Computed values

According to DD-PBE0, amorphous indium gallium tin oxide (In:Ga:Sn = 4:1:1 in atomic ratio) with interstitial hydrogen (remark: a learned potential made the glass; not checked against measurements; some of its traps are shallow in r2SCAN, and may ionise in a larger cell) has a site-to-site standard deviation of the +1/-1 thermodynamic transition level of 0.31 eV and a standard deviation among sites of the charge-state transition level (+1/-1), after any energetically downhill hop in either charge state of 0.29 eV.